Computed values

YSb3S4Br4 in Pm, (100) surface / DFT-r2SCAN / surface energy: 0.10 J/m²
Mn2Pt2Cu3 in #12 / DFT-r2SCAN / largest atomic moment: 3.92 μB / magnetisation: 0.00 T / size of the spin polarisation at Fermi level: 0.00 % / lead of parallel spins over the best other order: -51.3 meV per magnetic atom
Cu6Sn5(1 1 2) slab in #15 / DFT-r2SCAN (remark: on (112), O next to Cu and Sn, H to Cu) / energy of H2O's fragments side by side in r2SCAN: -0.08 eV
MnGa2(1 -1 0) slab in #2 / DFT-r2SCAN / surface energy: 0.87 J/m²
hexagonal perovskite BaNiO3 / r2SCAN+rVV10 / shear modulus: 33 GPa / Young's modulus: 90 GPa
CrGa4(1 1 1) slab in #229, nonmagnetic calculation / DFT-r2SCAN / work function: 4.35 eV
ZnPdF6 in R-3 / r2SCAN+rVV10 / density: 5.08 g/cm³ / energy above competing phases: -80 meV/atom / cohesive energy: 3.36 eV/atom [experiment: density 4.9 g/cm³ (LiSbF6 type, X-ray)]
BaLa4Si3 in I4/mcm, (100) surface / DFT-r2SCAN / work function: 2.26 eV
CrSi2P4 in #160 / DFT-r2SCAN / energy of formation: -0.24 eV per atom
SnSe2 in #62 / DFT-r2SCAN / net moment: 0.00 μB per atom
Hf5NbSi10As2 in #11 / DFT-r2SCAN / density: 7.94 g/cm³ / energy above competing phases: 24 meV/atom / cohesive energy: 5.64 eV/atom / states at Fermi level: 0.16 per eV per atom
YB in #166 / r2SCAN+rVV10 / density: 4.85 g/cm³ / energy above competing phases: 60 meV/atom / cohesive energy: 5.75 eV/atom
WGe2(0 0 1) slab in #139 / DFT-r2SCAN / work function: 4.58 eV
Nb7V8O28(PO4) in #1 / r2SCAN+U / density: 5.12 g/cm³ / energy above competing phases: 60 meV/atom
CuMg12Zn2MoTe16 in #121 / r2SCAN+rVV10 (remark: the magnetic order is undecided) / net moment: 0.09 μB per atom
Ra4Nb6O13 in #107 / DFT-r2SCAN (remark: the magnetic order is undecided) / largest atomic moment: 0.24 μB / magnetisation: 0.03 T / size of the spin polarisation at Fermi level: 20 %
anti-Ruddlesden-Popper Sr4Sb2O in #139, H in an interstitial position / the study of a defect in HSE06 (with r2SCAN's lattice and size correction) / defect's donor level by HSE06, below the conduction-band bottom: 0.94 eV / defect's acceptor level by HSE06, above the valence-band top: 0.63 eV / defect's deepest level by HSE06, from the nearer band edge: 0.63 eV / formation energy of interstitial H⁺ at the valence-band top, from H2 gas, by HSE06: 0.81 eV
GdSnMoI7O24 in #1 / r2SCAN+rVV10 / shear modulus: 16 GPa / Young's modulus: 41 GPa
As9S7 in #1 / DD-r2SCANH with spin-orbit coupling / excess of the least direct gap over the band gap by DD-r2SCANH: 0.24 eV
Si29Te in #82 / DFT-r2SCAN / energy of formation: 0.07 eV per atom
GaVO4 in Cmcm / DFT-HSE06 / theoretical band gap: 4.88 eV
Li9Sr2Cu19 in #164 / r2SCAN+rVV10 / bulk modulus: 38 GPa
Na5Ca7Co4N12 in Pm / DFT-PBEsol / volume: 14.5 Å³ per atom
Mn2RhAu in P4/nmm / DFT-r2SCAN / net moment: 0.00 μB per atom
Mn2Si in #139 / DFT-r2SCAN / volume: 12.0 Å³ per atom
Li3Zn14Ni13Si2O32 in #12 / r2SCAN+U / volume: 9.3 Å³ per atom
Nb2Ni8InBi2 in #139 / DFT-r2SCAN / density: 9.32 g/cm³ / cohesive energy: 4.52 eV/atom / states at Fermi level: 0.427 per eV per atom
Nd8V7SiO32 in #23 / DFT-r2SCAN / energy of formation: -3.21 eV per atom
YAlTe3 in #36 / r2SCAN+rVV10 / volume: 34.3 Å³ per atom
Zn3(IO6)(IO3) in #146 / DFT-r2SCAN / net moment: 0.00 μB per atom
Ba4Hf3O8(O2)2 in #12 / r2SCAN+rVV10 / energy of formation: -3.21 eV per atom
Rb6Cr2Se7 in #5 / r2SCAN+rVV10 / shear modulus: 7 GPa / Young's modulus: 19 GPa